formula	case	method	result
αII-oxovanadium(V) phosphate	Co_V defect	hybrid DFT (HSE06)	E(1+/1−) - E_VBM 1.01 eV; E_CBM - E(1+/1−) 2.09 eV; E(1−/2−) - E_VBM 2.15 eV; E_CBM - E(1−/2−) 0.95 eV
4H-carborundum	As_Si-B_Si	hybrid DFT (HSE06)	pair binding energy (As_Si• + B_Si′ → (As_Si–B_Si)×, positive = bound) 0.57 eV